DFT results

Crystal, Space group, Case, Functional, Result
WPt₉Cu₂, No. 123, "Co dopant on a Cu site (CoCu), 1 in 8", PBEsol, spin polarization near the Fermi level -6.15 %
MgCr5Te6Se2, R3m, -, PBEsol, spin polarization near the Fermi level 91.52 %; largest local spin magnetic moment μ_spin 3.542 μ_B; mixing enthalpy with respect to F4̄3m MgCr₅Te₈ and F4̄3m MgCr₅Se₈ 10.46 meV per atom
Ag, Fm-3m, "Re substituting for Ag, 1 in 27", SCAN+rVV10, spin polarization near the Fermi level -19.40 %
LaSn, -, "(001)-oriented film, about 13 Å thick, with Eu for the outermost La", PBEsol, spin polarization near the Fermi level 38.71 %; largest local spin magnetic moment μ_spin 6.911 μ_B